{"compound": "PbNbS₂", "space_group": "P6₃/mmc, no. 194", "method": "r2SCAN+rVV10", "magnetic moment per atom [Bohr magnetons per atom]": 0.00}
{"compound": "Sr2MgBr6", "space_group": "P-31m", "method": "HSE06+D3", "magnetic moment per atom [Bohr magnetons per atom]": 0.00}
{"compound": "LiBaI2Br", "space_group": "Cmcm", "method": "r²SCAN", "magnetic moment per atom [Bohr magnetons per atom]": 0.00}
{"compound": "ScMnCo₄", "space_group": "Cmmm, no. 65", "method": "r²SCAN", "magnetic moment per atom [Bohr magnetons per atom]": 1.60}
{"compound": "Nd₃Au₃Sb₄", "space_group": "I4̄3d, no. 220", "method": "r2SCAN+rVV10", "remark": "4f moments left out", "magnetic moment per atom [Bohr magnetons per atom]": 0.00}
{"compound": "CrSiO3", "space_group": "Pmma", "method": "r2SCAN+U", "magnetic moment per atom [Bohr magnetons per atom]": 0.00}
{"compound": "Cs2CuO3", "space_group": "P-1", "method": "r2SCAN+rVV10", "magnetic moment per atom [Bohr magnetons per atom]": 0.00}
{"compound": "LaNi4Al", "space_group": "Cmmm", "method": "r²SCAN", "magnetic moment per atom [Bohr magnetons per atom]": 0.00}
{"compound": "IrBe₂", "space_group": "I4/mmm, no. 139", "method": "PBE", "magnetic moment per atom [Bohr magnetons per atom]": 0.00}
{"compound": "Na2B2TeO7", "space_group": "C2/c", "method": "r²SCAN", "magnetic moment per atom [Bohr magnetons per atom]": 0.00}
{"compound": "HBO2", "space_group": "Cc", "method": "PBE0", "magnetic moment per atom [Bohr magnetons per atom]": 0.00}
{"compound": "Ba₂BiCuSe₄", "space_group": "Cmc2₁, no. 36", "method": "r2SCAN+rVV10", "magnetic moment per atom [Bohr magnetons per atom]": 0.00}
{"compound": "CdFeBr₄", "space_group": "R3̄m, no. 166", "method": "r2SCAN+rVV10", "magnetic moment per atom [Bohr magnetons per atom]": 0.00}
{"compound": "PNH2Br3", "space_group": "P1", "method": "r²SCAN", "magnetic moment per atom [Bohr magnetons per atom]": 0.00}
{"compound": "Fe₂UO₆", "space_group": "P2₁/c, no. 14", "method": "r²SCAN", "magnetic moment per atom [Bohr magnetons per atom]": 0.00}
{"compound": "(H₂S₂)(Br₂)", "space_group": "P1̄, no. 2", "method": "r2SCAN+D4", "magnetic moment per atom [Bohr magnetons per atom]": 0.00}
{"compound": "ZnSi₃C₂N₂", "space_group": "P4̄m2, no. 115", "method": "r2SCAN+rVV10", "magnetic moment per atom [Bohr magnetons per atom]": 0.00}
{"compound": "CaB₂O₄ (calcium metaborate)", "space_group": "P6₃, no. 173", "method": "r²SCAN", "magnetic moment per atom [Bohr magnetons per atom]": 0.00}
{"compound": "Cu₂WO₆", "space_group": "P4₂/mnm, no. 136", "method": "r²SCAN", "magnetic moment per atom [Bohr magnetons per atom]": 0.00}
{"compound": "CsBaNb₂S₆", "space_group": "Cm, no. 8", "method": "PBEsol", "magnetic moment per atom [Bohr magnetons per atom]": 0.00}
{"compound": "Cs4Ag2O", "space_group": "I4/mmm", "method": "PBE", "magnetic moment per atom [Bohr magnetons per atom]": 0.00}
{"compound": "Zr₃Os₃Ge₂B", "space_group": "P6̄2m, no. 189", "method": "r²SCAN", "magnetic moment per atom [Bohr magnetons per atom]": 0.00}
{"compound": "RbCrHfF7", "space_group": "Cmcm", "method": "r2SCAN+U", "remark": "the magnetic order is undecided", "magnetic moment per atom [Bohr magnetons per atom]": 0.00}
{"compound": "ordered Cs₂.₅Li₀.₅Sb", "space_group": "P6₃/mmc, no. 194", "method": "PBE", "magnetic moment per atom [Bohr magnetons per atom]": 0.00}
{"compound": "cubic double perovskite barium magnesium tungstate", "method": "r2SCAN+U", "magnetic moment per atom [Bohr magnetons per atom]": 0.00}
{"compound": "Fe2S3", "space_group": "Cmc21", "method": "r²SCAN", "magnetic moment per atom [Bohr magnetons per atom]": 0.00}
{"compound": "ThIr₂P₂", "space_group": "P3₁21, no. 152", "method": "r²SCAN", "magnetic moment per atom [Bohr magnetons per atom]": 0.00}
{"compound": "MnO2", "space_group": "C2/m", "method": "r2SCAN+U", "remark": "the magnetic order is undecided", "magnetic moment per atom [Bohr magnetons per atom]": 0.75}
{"compound": "Ca2FeH6", "space_group": "Fm-3m", "method": "r²SCAN", "magnetic moment per atom [Bohr magnetons per atom]": 0.00}
{"compound": "Sc₂AlSi₂", "space_group": "Pbam, no. 55", "method": "r²SCAN", "magnetic moment per atom [Bohr magnetons per atom]": 0.00}
{"compound": "Y2RuZn3", "space_group": "P63/mmc", "method": "r²SCAN", "magnetic moment per atom [Bohr magnetons per atom]": 0.00}
{"compound": "FeCr₃O₆", "space_group": "R3̄, no. 148", "method": "r2SCAN+U", "magnetic moment per atom [Bohr magnetons per atom]": 0.00}